Simulation summary

SnGeO4 (Cmmm) / WC / min. optical phonon freq. at Γ (imag. as negative): 52.11 cm⁻¹